DFT results

gas-phase electron-impact dissociative ionization e + IrO2(OH)2 → IrO(OH)2⁺ + O + 2e / r2SCAN-D4//ωB97X-D3(BJ) (remark: not checked against measurements) / thermodynamic threshold energy at 0 K: 12.83 eV
gaseous GeF4, name: germanium tetrafluoride / ωB97M-V//ωB97X-D3(BJ) / weight of Ge-centered 4s orbitals in the relaxed anion's excess-electron orbital: 39 % / weight of F-centered 2p orbitals in the relaxed anion's excess-electron orbital: 35 % / weight of Ge-centered 4p orbitals in the relaxed anion's excess-electron orbital: 19 % / proportion of the added electron's orbital lying outside the occupied shells of the free atoms at the optimized anion geometry: 5 % / r_rms (added-electron orbital, anion at its optimized geometry): 1.7 Å
anatase TiO2 with 1 Ca for Ti and 2 Ta for Ti in 16 formula units, lowest arrangement found, stress-free, space group P1, the ideal anatase cell's axes a ≤ b / LDA (remark: not checked against measurements; includes local shifts around the defects) / mean polar off-centring of titanium along the a axis: 0.004 Å / b component of the average Ti polar displacement: 0.004 Å / avg. Ti polar shift ∥ c: 0.005 Å
the gas-phase dissociative electron attachment e⁻ + HfCl2(OMe)2 → HfCl2(OMe) + OCH3⁻ / ωB97M-V//ωB97X-D3(BJ) (remark: not checked against measurements) / thermodynamic threshold energy at 0 K: 3.77 eV
Al(CH3CH(CH2)CH3)F2* → AlF2* + CH3CH(CH2)CH3* on IrAl(110) (mixed Al/Ir termination) / r2SCAN+rVV10//rev-vdW-DF2 (remark: this method puts whole depositions too far uphill) / ΔE_rxn (species adsorbed separately): -0.25 eV
one sulfur atom incorporated on the molybdenum sublattice of tetragonal MoSi2 at 5.0 Å below the silicon-terminated (112) face, optimized geometry has S off its nominal site / r2SCAN+rVV10 on rescaled rev-vdW-DF2 geometries (remark: the same calculation in rev-vdW-DF2 missed its lab check on pure metals) / substitution energy ΔE_sub (S reservoir: H2S gas minus H2, Mo reservoir: solid Mo): 5.31 eV
[Ni(C2H3N3)2(H2O)4]2+ in water, octahedral, triplet, ligand bound by 2 ring N, protonated at ring N ×2; ligand, in any protonation state: 1,2,4-triazole / ωB97M-V/SMD//B3LYP-D4 with no outer waters / q_IAO(Ni): 1.37 e / mean intrinsic atomic orbital charge per 1,2,4-triazole ligand: 0.16 e / average IAO charge per water ligand: 0.08 e / most positive H atomic charge (IAO): 0.434 e / spin population on Ni: 1.76
bare NiSi(010), in the setting Pnma, whose b is the shortest axis, reaction MoOCl4 → MoOCl3* + Cl*, 1.13 nm² cell, gas at 10 Pa / transition-state theory on r2SCAN+rVV10 (remark: this method missed its lab check on sticking probabilities; a structure isn't fully relaxed; the path was followed in a higher electronic state; the slab has a lower form) / activation energy for reaction out of the adsorbed state from the Arrhenius equation at 250 °C: 0.36 eV / log10 of the prefactor of the reaction from the adsorbed state in s⁻¹ at 250 °C: 12.2 / log k (base 10, k in s⁻¹) for the surface reaction from the adsorbed state at 250 °C: 8.7 / log10(k_−1/s⁻¹) for the reverse step at 250 °C: 6.4 / log10 of the site-normalized forward reaction rate in s⁻¹ at 250 °C, treating the reaction as irreversible: 4.2
InGaZnO4 (amorphous, low density, 5.24 g/cm³), O atom (bonded to 2 Ga and 1 Zn; 2.96 Å from the defect) at an O vacancy holding two H (charge +2; as one H on metal and a hydroxyl; the missing O was bonded to 2 Ga and 2 Zn; nearest metals Ga at 1.8 Å, Ga at 1.9 Å, Zn at 2.6 Å, Zn at 3.4 Å and Zn at 3.6 Å) / LAK on r2SCAN geometries (remark: such values missed their lab check; a learned potential made the glass; includes a lasting rearrangement of the glass) / ¹⁷O quadrupole coupling constant (C_Q): 4.83 MHz
gas-phase dissociation BCl2(StBu) → BCl(StBu) + Cl / PBE0-D3(BJ)//ωB97X-D3(BJ) (remark: not checked against measurements) / bond dissociation energy D_0: 4.86 eV
WF6-adsorbed hydroxylated α-Al2O3 (0001) surface, 15.3 bridging OH groups/nm², molecular adsorbate, areal density 0.73 nm⁻² / RPA+rSE@PBEsol//r2SCAN+rVV10 (remark: not checked against measurements; a bond of the surface opens) / adsorption energy, negative when adsorption is favourable: -0.72 eV
hydroxylated monoclinic HfO2(-111) at 2.3 terminal and 2.3 bridging OH per 100 Å², after adsorbing 3.1 HF per 100 Å², periodic surface cell, 1.31 nm² in area / r2SCAN+rVV10 (remark: from a provisional projection) / ICOHP_avg,before of retained Hf–O back bonds for surface Hf that ends up bonded to 1 added F: -4.82 eV / final-state average ICOHP of the unbroken back bonds to O of surface Hf atoms having 1 added F neighbours: -4.32 eV